First-principles data

RPBE run on diffusion of the Si self-interstitial along the coincidence interface of Si-terminated CoSi2(111) with bcc Ta(110), matched at 5:8 surface cells, rotated by 24.7°, Ta strained by 0.5% and -1.5% (remark: the same calculation in r2SCAN missed its lab check; an idealized interface; metastable, as the host can rebuild around the defect; the defect's lowest form includes an antisite, and might come apart) finished: segregation energy relative to the same defect in bulk CoSi2 (negative = favourable) = -0.18 eV